Calculated properties

Q: What does r2SCAN give for the recoil ejection of HfBr from the surface of hydroxylated monoclinic HfO2(001), with 7.6 bridging OH per nm², then modified (OH replaced by Br: 0.9 per nm²) (T = 0 K, supercell area 1.06 nm², outward normal recoil of the whole HfBr species, with its Hf atom 2.44 Å deeper than the topmost atom and 6 Hf–O bonds to the surface)?
A: The mean length of its Hf-O bonds to the surface (before the kick) is 2.12 Å, the Hf-Br bond length within the group (before the kick) is 2.81 Å, the total Bader charge of the group (before the kick) is 1.92 e, the Bader charge of the kicked Hf (before the kick) is 2.63 e and the mean Bader charge of the O bonded to it (before the kick) is -1.32 e.